Computed values

Formula & Space group & Functional & Remark & Energy of mixing from Au4Al and Ag4Al in the I4/m structure [meV/atom] \\
\hline
AgAu3Al & Cm & DFT-PBEsol & doubtful: the cell and its end members may not have kept one structure & -31.71 \\
Ag2Au2Al & #12 & HISS & doubtful: the cell and its end members may not have kept one structure & -46.34 \\